LiB3CO3 (C2)
functional: DD-r2SCANH
difference between the lowest direct and fundamental band gaps (E_dir − E_g) in DD-r2SCANH: 0.74 eV

BeCO3 (P4122)
functional: DD-r2SCANH
difference between the lowest direct and fundamental band gaps (E_dir − E_g) in DD-r2SCANH: 0.31 eV